1. GaCuY2 (No. 225), (110) facet, film thickness 12.3 Å: r2SCAN meta-GGA surface energy 1.15 J/m²
2. Fe2Pd5 (C2/c): HSE06 hybrid DFT (remark: doubtful: the cells may be in different spin or electronic states, so their differences needn't come from the stated change) net magnetic moment 1.20 μB per atom
3. Y2OBr2, sheet: HSE06 hybrid DFT electron affinity 3.98 eV
4. Cu11Sb3 (No. 6), V_{Cu} (q = 0) center (site 2 of 11), 28-atom simulation cell, Cu-rich chemical potentials: HSE06 hybrid DFT (remark: doubtful: it includes the strain energy of another functional's geometry) formation energy 0.04 eV
5. cotunnite hafnium(IV) oxide, Mn_{Hf} center, substituted fraction x = 1/8: r2SCAN+rVV10 calculated widest gap near the Fermi level 2.186 eV, calculated gap between filled and empty levels 2.186 eV [measured: undoped HfO2 (phase not stated): band gap = 5.78 eV]
6. Pt3CoFe4 (No. 139), (100) facet, film thickness 7.5 Å: HSE06 hybrid DFT (remark: doubtful: it includes the strain energy of another functional's geometry) surface energy 2.05 J/m²
7. ReMo4S9Te (No. 8): r2SCAN meta-GGA density of states within about 0.4 eV of the Fermi level 0.401 states/eV per atom, spin polarisation near the Fermi level 7.24 %, largest spin moment on one atom 0.402 μB
8. CaAlSi (I41md), Ga substituting for Si, 1 in 10: DFT (PBEsol) substitution energy 0.12 eV
9. ScLa4, (110) slab, parent-cubic {100} orientation, thickness of about 8 Å, with replacement of the outermost lanthanum by yttrium: DFT (PBEsol) mean distance to the nearest neighbour 3.284 Å, height between the outermost atoms 4.641 Å, distance from a replaced site to the nearest atom of the rest of the film 3.230 Å
10. In2Sc3Y3N8 (No. 166), C_{N} center (site 3 of 4), substituted fraction x = 1/24: r2SCAN+D3(BJ)-ATM calculated widest gap near the Fermi level 0.391 eV, calculated gap between filled and empty levels 0.167 eV
11. InAg2Se2S (No. 9): PET-OMat-S (machine-learned potential) volume 26.8 Å³ per atom
12. ordered Sb2Se0.5Te2.5 (No. 44), (100) facet, film thickness 8.7 Å: r2SCAN meta-GGA density of states within about 0.2 eV of the Fermi level 0.361 states/eV per atom
13. Bi3ScBa4O12 (No. 229), Sc_{Bi} (q = 0) center, 40-atom simulation cell: HSE06 hybrid DFT density of states within about 0.4 eV of the Fermi level 0.031 states/eV per atom
14. Nb2Pb3O8 (No. 166): DFT (PBEsol) volume 15.9 Å³ per atom
15. W3MoS2Te6 (Pmm2), neutral S vacancy, 24-atom cell: r2SCAN+rVV10 mean outward shift of the defect site's first shell of neighbours -0.023 Å, largest shift of a host atom 0.090 Å
16. Pd2Pt4Mg2B (No. 139): r2SCAN meta-GGA volume 14.6 Å³ per atom